PBEsol ΔSCF on r2SCAN geometries gives a pair made of a tantalum dopant on a molybdenum site and a chlorine dopant on a sulfur site in molybdenite (molybdenum disulfide) (space group #194) (2H polytype, at the measured lattice, charge 0, atom: Cl with 2 Mo at 2.47 Å, 1 Ta at 2.50 Å and 5 S at 3.17 to 3.19 Å, part of the defect) (remark: such values missed their lab check, which had only other elements) a Cl 2p XPS chemical shift vs. Cl on the S site (q = +1) of -0.41 eV. HSE06 ΔSCF on r2SCAN geometries gives a pair made of a gallium dopant on a silicon site and a chlorine dopant on a carbon site in 4H-silicon carbide (space group #186) (4H polytype, charge +2, on the C site with 4 Si at 1.89 Å and the Si site with 4 C at 1.89 to 1.90 Å, atom: Cl with 3 Si at 2.25 to 2.32 Å and 1 Ga at 2.37 Å, part of the defect) (remark: such values missed their lab check, which had only other elements) a Cl 2p XPS chemical shift vs. Cl on the C site (q = +3) of -0.54 eV.